Calculated properties

MgAgAs-type GePtTi, +2% uniaxial deformation along [111], cell otherwise fixed; PBEsol; energy difference ΔE with respect to the unstrained lattice: 5.339 meV per atom; tension-positive uniaxial stress: 5.361 GPa
BaCuInSi₂ (space group I-4m2), fixed BaCuAlSi₂ cell; HISS; calculated band gap: 0.00 eV